Computed values

With r²SCAN+rVV10 on r²SCAN geometries, we obtain for the recoil ejection of Hf from the surface of rearranged form of bare monoclinic HfO2(001), then modified (O replaced by 2 Br: 0.9 per nm²) (kick along the outward normal to the Hf atom, which has 5 Hf-O and 1 Hf-Br bonds to the surface and lies 1.92 Å below the highest atom, 1.06 nm² cell at 0 K) (remark: not checked against measurements) a neutral Hf removal energy at frozen geometry of 23.92 eV.